Simulation summary

Crystal	Space group	Theory	Remark	Maximum zone-center phonon frequency (no LO-TO splitting) [cm⁻¹]
cubic Au4InLa	F-43m	HSE06	without LO-TO splitting	188